Calculated properties

| Formula | Case | Theory | Remark | Mean energy of the majority-spin V d level in the valence band above the valence band edge [eV] | Bottom of the majority-spin V d level in the valence band (above the valence band edge) [eV] | Highest energy of the majority-spin V d-derived level in the valence band, above the VBM [eV] | V d level filling (majority spin, valence band) [%] | Share on V of the majority-spin V d level in the valence band [%] |
|---|---|---|---|---|---|---|---|---|
| SiGe (F-43m) with a substitutional vanadium concentration of 1.5×10²¹ cm⁻³ (6.25% of the germanium sublattice) | ordered alloy, neutral dopants in a periodic supercell, undoped r2SCAN lattice parameters, without SOC | LAK on r²SCAN geometries | not checked against measurements | -0.64 | -1.69 | -0.17 | 99 | 54 |